{"compound": "orthorhombic RbAg2Cu2Se2S", "space_group": "Cmcm, #63", "method": "DFT (PBE)", "net magnetic moment [μB/atom]": 0.00}
{"compound": "LiCl", "space_group": "Pm-3n", "method": "DFT (r2SCAN)", "net magnetic moment [μB/atom]": 0.00}
{"compound": "orthorhombic SrMg2Pd", "space_group": "Cmcm, #63", "method": "DFT (r2SCAN)", "share of sunlight that a flat surface absorbs [%]": 28, "plasmonic quality −ε1/ε2 at 532 nm": 1.00, "reflectance at 532 nm [%]": 65, "transmittance of daylight through a film 10 nm thick [%]": 45, "contrast of the reflectance between polarisations at 532 nm [points]": 11}
{"compound": "orthorhombic ScZr3Ni2", "space_group": "Fmm2, #42", "system": "wavelength: 633, thickness: 10", "method": "PBEsol, from the optical spectrum", "plasma energy of the free electrons [eV]": 2.88}